{"compound": "zinc-blende InSb", "space_group": "F-43m, No. 216", "system": "Pd dopant on an In site (PdIn)", "method": "HSE06 hybrid DFT", "closest palladium–antimony distance, charge state 0 [Å]": 2.60, "off-centre displacement of the Pd atom at charge 0 [Å]": 0.03}